First-principles data

Calculations on CaBiO3 (R3) with r2SCAN yield a rms displacement along one axis at 0 K (Ca) of 0.047 Å, a rms displacement along one axis at 0 K (Bi) of 0.030 Å and a rms displacement along one axis at 0 K (O) of 0.061 Å.

Calculations on holes in the valence band of La2O2Te (I4/mmm) with r2SCAN + SOC yield a Seebeck coefficient at 600 K (doping 1e+18 per cm³) of 668 μV/K, a Seebeck coefficient at 600 K (doping 1e+19 per cm³) of 472 μV/K, a Seebeck coefficient at 600 K (doping 1e+20 per cm³) of 291 μV/K and a Seebeck coefficient at 600 K (doping 1e+21 per cm³) of 141 μV/K.

Calculations on Pd2AgZn (P4/mmm) with r2SCAN yield a resistivity rise at 300 K of 0.35 % per K, a resistivity at 77 K of 0.50 μΩ cm, a resistivity of 8nm wire along best of three axes at 300 K of 20 μΩ cm, a current weighted mean free path at 300 K of 47 nm, a Drude lifetime at 300 K of 40 fs and an electronic thermal conductivity by Wiedemann Franz at 300 K of 260 W/(m K).

Calculations on holes in the valence band of Y3NbO7 (C222_1) with r2SCAN + SOC yield a Seebeck coefficient at 300 K (doping 1e+18 per cm³) of 592 μV/K, a Seebeck coefficient at 300 K (doping 1e+19 per cm³) of 395 μV/K, a Seebeck coefficient at 300 K (doping 1e+20 per cm³) of 206 μV/K and a Seebeck coefficient at 300 K (doping 1e+21 per cm³) of 79 μV/K.

Calculations on KBiW2O8 (C2/c) with HSE06 yield an electronic permittivity of 4.54, a refractive index of 2.13, a birefringence of 0.026, a reflectance below the gap of 0.130 and an electronic polarisability of 21.4 Å³ per formula unit.

With r2SCAN, we obtain for ZnAlAsSe (R3m) a static dielectric constant of 10.

With r2SCAN+rVV10, we obtain for Ge2Se3 (R-3m) a mean phonon frequency (Ge) of 135 cm-1 and a mean phonon frequency (Se) of 131 cm-1.

Calculations on Ca2AlSbO6 (P2_1/c) with HSE06 yield an electronic permittivity of 3.50, a refractive index of 1.87, a birefringence of 0.009, a reflectance below the gap of 0.092 and an electronic polarisability of 12.0 Å³ per formula unit.

Calculations on Nb2Ir2GaSb (I-42d) with r2SCAN yield a rms displacement along one axis at 0 K (Nb) of 0.032 Å, a rms displacement along one axis at 0 K (Ir) of 0.027 Å, a rms displacement along one axis at 0 K (Ga) of 0.039 Å and a rms displacement along one axis at 0 K (Sb) of 0.031 Å.

Calculations on CsK2PdF5 (P4/mbm) with r2SCAN yield a rms displacement at 298 K (Cs, c) of 0.147 Å, a rms displacement at 298 K (Cs, perpendicular to c) of 0.133 Å, a rms displacement at 298 K (K, c) of 0.126 Å, a rms displacement at 298 K (K, perpendicular to c) of 0.129 Å, a rms displacement at 298 K (Pd, c) of 0.100 Å and a rms displacement at 298 K (Pd, perpendicular to c) of 0.108 Å.

Calculations on negative charge carriers (e⁻) in HfZrON2 (I4mm) with HSE06 + SOC yield a Seebeck coefficient at 900 K (doping 1e+18 per cm³) of -599 μV/K, a Seebeck coefficient at 900 K (doping 1e+19 per cm³) of -401 μV/K, a Seebeck coefficient at 900 K (doping 1e+20 per cm³) of -204 μV/K and a Seebeck coefficient at 900 K (doping 1e+21 per cm³) of -42 μV/K.

Calculations on YRh3B2 (P6/mmm) with r2SCAN yield a mean on site force constant (Y) of 103 N/m, a mean on site force constant (Rh) of 199 N/m and a mean on site force constant (B) of 127 N/m.

With r2SCAN + SOC, we obtain for Cu3AsO4 (P-43m) (remark: The undoped crystal's own electrons and holes change the coefficient by 10 μV/K or more up to 10²¹ per cm³ at 300 K, up to 10²¹ at 600 K and up to 10²¹ at 900 K, and the second set's often at heavier doping and lower temperature too. Those values, of which some even have their sign reversed, hang on the overlap, and on giving electrons and holes the same relaxation time. r2SCAN can close a real gap. HSE06 gives these bands a gap of 0.36 eV) a undoped conductivity over relaxation time (300 K) of 47 ×10¹⁸ per Ω m s, a undoped conductivity over relaxation time (600 K) of 51 ×10¹⁸ per Ω m s and a undoped conductivity over relaxation time (900 K) of 56 ×10¹⁸ per Ω m s.

With r2SCAN, we obtain for Ni3B (Pnma) a vibrational free energy (50 K) of 53 meV/atom, a vibrational free energy (100 K) of 52 meV/atom, a vibrational free energy (200 K) of 41 meV/atom, a vibrational free energy (298 K) of 22 meV/atom, a vibrational free energy (600 K) of -76 meV/atom and a vibrational free energy (1000 K) of -262 meV/atom.

With r2SCAN+rVV10, we obtain for ThCl4 (I41/a) a rms displacement along one axis at 298 K (Th) of 0.104 Å and a rms displacement along one axis at 298 K (Cl) of 0.128 Å.

Calculations on AgCdGaTe3 (Cm) (at 300 K) with r2SCAN+rVV10 yield a cubic forces at classical thermal displacements percent of harmonic of 23, a four phonon percent of heat carrying phonons scattering of 30 and a tunnelling percent of conductivity of 4.